NaCrB2O5 [#2] by r2SCAN+U => maximum local magnetic moment 2.35 μB, saturation magnetization 0.00 T, energy of the lowest non-ferromagnetic order relative to the ferromagnetic state -3 meV per magnetic atom
ZrCuZn [#74], compare: structure by RPBE => V_0 (RPBE) 16.68 Å³/atom, E_form (GGA-RPBE) -0.202 eV per atom, maximum local magnetic moment (RPBE) 0.69 μB
FeF4 [#148] by GGA-PBE => cell volume per atom 14.5 Å³/atom
Y4MgO4Se3 [R-3m] by HSE06 hybrid DFT => calculated E_g (direct) 3.35 eV
NaTcO(AsO4) [#62] by r2SCAN meta-GGA => formation enthalpy -1.62 eV per atom
TlCoMn3O8 [#8] by HSE06 hybrid DFT => calculated E_gap 1.56 eV
SrPdGe [#62] by r2SCAN meta-GGA => formation enthalpy -0.70 eV per atom
Rb5Br7 [#10] by r2SCAN meta-GGA => density 3.24 g/cc, formation energy with respect to competing phases 12 meV/atom, atomisation energy per atom 2.76 eV per atom
Be3Sc2O3(BO3)2 [#146] by r2SCAN meta-GGA => density 3.20 g/cc, formation energy with respect to competing phases 128 meV/atom, atomisation energy per atom 6.62 eV per atom
Cs2SnGeCl6 [#225] by HSE06 hybrid DFT => cell volume per atom 32.4 Å³/atom
Mn4SiTe2 [#129] by r2SCAN+rVV10 => magnetic moment per atom 0.00 μB/atom
Ac2Ti3Si2O13 [Pm] by r2SCAN meta-GGA => cell volume per atom 12.4 Å³/atom